| Formula | System | Method | Remark | ¹¹⁵In quadrupole coupling C_Q (eQV_zz/h) [MHz] |
|---|---|---|---|---|
| low-density amorphous InGaZnO4 (5.53 g/cm³) | In atom (bonded to 5 O; 2.48 Å from the defect) at an O vacancy (charge +2; the missing O was bonded to 1 In, 1 Ga and 1 Zn; nearest metals Zn at 2.4 Å, In at 2.5 Å, Ga at 2.7 Å, Zn at 3.0 Å and In at 3.2 Å) | HSE06 on r²SCAN geometries | such values missed their lab check, which had only other elements; a learned potential made the glass | -317 |